Simulation summary

Within r²SCAN with semicore states, an O atom (bonded to 4 In at 2.15 to 2.51 Å) in amorphous In-Zn mixed oxide with a molar In-to-Zn ratio of 2:1 (quenched structure 6, no defects) (remark: such values missed their lab check; a learned potential made the glass) is found to have a ¹⁷O C_Q of 2.45 MHz. Within HSE06 on r²SCAN geometries, an O atom (bonded to 1 In, 1 Ga and 1 Zn; 3.28 Å from the defect) at an O vacancy with one H 3.9 Å away (charge -1; as H on metal; the missing O was bonded to 1 In, 2 Ga and 1 Zn; the metals nearest to the vacant site are Zn at 1.5 Å, Ga at 1.8 Å, Ga at 2.1 Å, Zn at 2.6 Å and In at 3.6 Å) in amorphous multicomponent oxide with In, Ga and Zn cations in a mole ratio of 2:3:1 (remark: such values missed their lab check; a learned potential made the glass; metals trap two of the electrons, and in HSE06 such forms are almost never as stable as charge +1) is found to have a ¹⁷O C_Q of 5.71 MHz.